Simulation summary

Q: What does r²SCAN give for NiPdMn (space group C2/m, #12) (under 7.5 GPa pressure)?
A: The longest distance from Mn to its first shell of neighbours is 2.779 Å and the change in volume is -4.252 %.